Simulation summary

trigonal C2TaZr3 (No. 164) by HSE06 => density of states within about 0.4 eV of the Fermi level 0.554 states/eV per atom
monoclinic GePtSiY (No. 8) by SCAN+rVV10 => density of states within about 0.4 eV of the Fermi level 0.294 states/eV per atom